Computed values

outward hopping of S at the Si termination of NiSi₂(111), absorbed S (up to 2.58 Å deep) to adsorbed, each in its lowest-energy site, 2.0 atoms/nm² by RPBE on rescaled rev-vdW-DF2 geometries (remark: not checked against measurements; a host atom moved far off its site; metastable, as a structure with a displaced host atom lies lower; the saddle leads to a state with a displaced host atom) => overall barrier (without zero-point energy) 0.11 eV
C_i near the interface of nitrided SiO₂ with polar-face 4H-SiC, 1.8 Å into the amorphous SiO2 from interface 1, the Si face, (0001), of 4H-SiC against nitrided SiO2, bonded to 1 C + 1 H at charge +2, bonded to 1 C + 2 Si at charge -2, Fermi level at the VBM of 4H-SiC, against graphite by HISS (remark: one site in one model; its rebonding leaves an atom further out short of a bond; the defect moves or rebonds away from this site; not converged with the cell's size; not checked against measurements) => formation energy (charge +2) -1.58 eV
Rh at the symmetric Σ17 [001] tilt grain boundary with (530) boundary plane in bcc Mo, 0.87 nm² per solute atom by PBEsol (remark: the same calculation in r2SCAN missed its lab check) => segregation energy from a substitutional site in bulk Mo (negative if bound) (most stable site) -1.25 eV
CuCl(110), ligand transfer Cl* + HCOOH → HCOO* + HCl, which hands HCOO to a top Cu atom (originally bonded to 3 Cl), 1.60 nm² cell by ωB97M-V//r2SCAN+rVV10 (remark: r2SCAN+rVV10 missed its lab check on barriers; a lower path may exist; the whole slab distorted, so it may not be the real surface) => activation barrier (from the adsorbed state) 1.40 eV, transition-state energy (relative to the separated reactants) 0.91 eV, reverse barrier (from the adsorbed products) 0.48 eV
4H-SiC, manganese-for-carbon substitution, polytype 4H, Mn relaxed away from the quasi-cubic C position, resembling a vacancy–interstitial pair, defect charge +1, 2 unpaired electrons, phonon scattering by carriers excluded, mean over directions by r2SCAN + T-matrix and Boltzmann transport (remark: this method missed its lab check on dopants that give free carriers; the defect's scattering is probably a little low; leaves out scattering by the defect's spin or reorientation; rough, as it's largely extrapolated to long waves) => lattice thermal conductivity at 300 K (1e21 defects/cm³) 66.6 W/(m K)
substitutional Hf at the Si site 5.4 Å below the Sc-terminated ScSi(010) surface, cell axes ordered c < a < b by RPBE on rescaled rev-vdW-DF2 geometries (remark: the same calculation in rev-vdW-DF2 missed its lab check on pure metals; run without spin, though it may be magnetic) => substitution energy (Hf taken from solid Hf, Si returned to solid Si) 3.67 eV
the reactant complex of the gas-phase protolysis Ti(OH)3Cl + H2O → Ti(OH)4 + HCl, singlet by PW6B95-D3(BJ)//ωB97X-D3(BJ) (remark: not checked against measurements) => enthalpy at 298 K relative to the separated reactants -34.4 kJ/mol
amorphous In-Ga-Zn oxide (In:Ga:Zn = 1:2:1), O atom (bonded to 2 Ga and 1 Zn at 1.82 to 1.97 Å), defect-free, quenched sample 6 by LAK on r2SCAN geometries (remark: such values missed their lab check; a learned potential made the glass) => quadrupole coupling C_Q of ¹⁷O -3.93 MHz
Ge(111) with a full H monolayer, one per outermost Ge, plus 21.7 adsorbed O per nm², reaction 1/2 O2(g) → O(surface), A = 1.25 nm² per surface cell by rev-vdW-DF2//r2SCAN+rVV10 (remark: r2SCAN+rVV10 missed its lab check on metals; a rebuilt layer, which a real surface needn't reach) => mean reaction energy (from zero up to this coverage) -2.51 eV, mean reaction energy (from 14.4 per nm² up to this coverage) -2.63 eV
Ruddlesden-Popper Sr4Ti3O10 with 2 Ba for Sr in 2 formula units, lowest arrangement found, stress-free, space group Cm, the ideal Ruddlesden-Popper cell's axes a ≤ b by PBEsol on r2SCAN+rVV10 geometries (remark: this method missed its lab check) => optical permittivity along a 5.84, optical permittivity along b 5.84, optical permittivity along c 5.57
α-cristobalite SiO₂(101) with a single-silanol density of 4.9 nm⁻², reaction O-SiH(NMe2)2* + MeOH → O-SiH(NMe2)(OMe)* + HNMe2 (co-reactant's ligand exchange; following O-H* + SiH(NMe2)3 → O-SiH(NMe2)2* + HNMe2; the grafted Si is bonded to one O of the surface), lateral cell size 1.63 nm² by HSE06-D3(BJ)//r2SCAN+rVV10 with a CCSD(T) cluster correction (remark: not checked against measurements) => adsorption energy before reaction (negative if bound) -0.78 eV, reaction energy (from the separated reactants to the separated products) -0.43 eV, reaction energy (from the separated reactants to the adsorbed products, before desorption) -0.84 eV, desorption energy of the gaseous product 0.41 eV
adsorbed SiH₄ on the Si-terminated CoSi₂(111) slab with a preadsorbed acac coverage of 3.4 nm⁻², 1.49 nm² cell, acac: acetylacetonate by rev-vdW-DF2 (remark: the surface itself rearranges; the layer rearranges into a lower form than its reference; the layer has a lower arrangement that the search missed) => Si-H bond length within the adsorbate 1.49 Å
wurtzite AlN (space group P6₃mc, No. 186), mercury-for-aluminum substitution, charge 0, spin 1/2, about C3v symmetry, nucleus: N with 4 Al at 1.89 Å, 2.86 Å from the atom with the most spin, mean of 3 alike by DD-PBE0 on HSE06 geometries => isotropic ¹⁴N hyperfine coupling a 2.89 MHz, axial ¹⁴N hyperfine coupling b (A∥ = a + 2b) 2.11 MHz, quadrupole coupling eQVzz/h of ¹⁴N -0.08 MHz, net spin on the atom (in its Voronoi cell) 0.037 electrons
amorphous In-Ga-Zn oxide (In:Ga:Zn = 1:1:4), O atom (bonded to 1 In and 3 Zn; 2.59 Å from the defect) at interstitial H (charge -1; as a hydroxyl; nearest metals Zn at 2.3 Å, Zn at 2.7 Å, Zn at 2.7 Å, Ga at 2.8 Å and In at 2.8 Å) by r2SCAN (remark: not checked against measurements; a learned potential made the glass; metals trap two of the electrons, and in HSE06 such forms are almost never as stable as charge +1; includes a lasting rearrangement of the glass; without the cell's charged background, about 0.2 eV higher per unit of positive charge; with the core hole its sign may differ) => initial-state O 1s binding-energy shift (relative to its element's mean in the defect-free film) -0.18 eV, initial-state O 1s binding-energy shift (relative to the same atom without the defect) 0.01 eV
an O vacancy with added S near the interface of amorphous SiO2 on amorphous InGaZnO4, 5.6 Å into the amorphous SiO2 from interface 1 by TASK (remark: one site in one model; shallow levels aren't counted) => stable charge with the Fermi level at the VBM of amorphous InGaZnO4 1 e, stable charge with the Fermi level at the CBM of amorphous InGaZnO4 0.00 e
elementary step SiHI* → SiH* + I* at the Si/Ti-terminated (0001) surface of Ti₅Si₃ by rev-vdW-DF2 (remark: this method missed its lab check; the program warned about an electronic state; the barrier may be far too high, as the top wasn't joined to the reactant; no saddle, as the path falls straight to the products) => energy of the proposed path's top above the adsorbed reactant 0.82 eV
HfZrO₄ (space group Pc, No. 7), lanthanum–tungsten complex (La_Hf–W_Hf), polar orthorhombic phase, Hf and Zr in alternate (001) planes, charge -2, spin 3/2, about C1 symmetry, nucleus: Zr with 7 O at 2.05 to 2.31 Å, 3.46 Å from the atom with the most spin by r2SCAN on HSE06 geometries (remark: hardly checked against measurements for such a metal; the isotropic part lacks core polarization; in a test radical the isotropic part was over 25% off the all-electron value) => axial ⁹¹Zr hyperfine coupling b (A∥ = a + 2b) -0.40 MHz
otherwise H-terminated InN(0001), reaction H2O(g) + CH3* → OH* + CH4(g) (exchange with a surface group; the molecule's H atom bonds to the surface group's C atom, and the rest of the molecule stays on the surface) at a surface In atom, H on 3 of every 4 surface atoms, including a neighbouring In, 1.30 nm² slab cell by transition-state theory on RPBE//r2SCAN+rVV10 (remark: not checked against measurements) => log10 of the rate of crossing the barrier in s⁻¹ (from the gas at 1 Torr, per free site, 400 °C) -0.2, log10 of the rate of crossing the barrier in s⁻¹ (from the gas at 1 Torr, per free site, 550 °C) 0.3, log10 of the rate of crossing the barrier in s⁻¹ (from the gas at 1 Torr, per free site, 700 °C) 0.6, log10 of the rate constant of crossing the barrier in s⁻¹ (from the adsorbed state, 400 °C) 7.4, log10 of the rate constant of crossing the barrier in s⁻¹ (from the adsorbed state, 550 °C) 8.3, log10 of the rate constant of crossing the barrier in s⁻¹ (from the adsorbed state, 700 °C) 8.9
amorphous Ga-Zn oxide (Ga:Zn = 1:1), O atom (bonded to 1 Ga and 3 Zn; 3.00 Å from the defect) at interstitial H (charge +1; as a hydroxyl; nearest metals Ga at 2.4 Å, Zn at 2.4 Å, Ga at 2.7 Å, Ga at 2.7 Å and Zn at 2.9 Å) by r2SCAN (remark: such values missed their lab check; a learned potential made the glass; includes a lasting rearrangement of the glass) => quadrupole coupling C_Q of ¹⁷O 1.58 MHz, field-gradient asymmetry η 0.62
reaction TiCl₄(gas) + 6 SiH₂I₂(gas) ⟶ TiSi₂(solid) + 4 SiClI₃(gas) + 6 H₂(gas) by ωB97M(2) with measured sublimation enthalpies and rev-vdW-DF2's formation energy of the solid (remark: the same calculation in ωB97M-V missed its lab check) => reaction enthalpy at 298 K -0.87 eV
otherwise H-covered Si(110), band of the bend of SiH bonded to three Si (4 modes per cell) beside the reacting site before the step PH3(g) → PH2* + H* (at two bonded surface atoms (bare Ge and bare Ge)), 1.3 nm² cell by PBEsol (remark: not checked against measurements) => infrared intensity (per cell, field normal to the surface) 1.5 km/mol
the aqueous cleavage of the Si-Si bond of Si(SiH3)3-SiH3 (a cluster model of silicon) by water (helped by NH3), 3 further explicit waters, etchant at 1 mol/L, associative path by ωB97M-V/C-PCM//B3LYP-D4 (remark: this method missed its lab check; the change with temperature is unreliable) => log10 of the Eyring rate per bond in s⁻¹ (80 °C, 1 mol/L of etchant) -5.3
bare Al(111), ordered monolayer of the alcohol C8H18O (R-OH → RO* + ½ H2, R = octyl), 4.15 molecules per nm², 2 per cell by optB88-vdW on rev-vdW-DF2 geometries (remark: not checked against measurements; a thicker slab binds a little more weakly) => reaction energy per molecule (from the uncoated surface and the gas, negative if favourable) -2.07 eV
monoclinic HfO2 (space group P21/c), Nb on Hf's site next to Si on Hf's site, net spin 0 μB at charge +1 and 1 μB at charge 0 by DD-r2SCAN (remark: from an extrapolated curve; such barriers missed their lab check, and real ones can be far lower) => classical capture barrier from the configuration-coordinate curves (electron capture at charge +1) 0.40 eV